Simulation summary

## Si2Cl6 adsorbed on Si-terminated PtSi(011) (axes b < a < c) precovered with 17.7 Pt per nm², 1.58 nm² cell
rev-vdW-DF2 results
nearest surface Pt distance from adsorbate Cl: 2.69 Å
longest Cl–Si bond in the adsorbed species: 2.08 Å
length of the Si–Si bond in the adsorbed state: 2.36 Å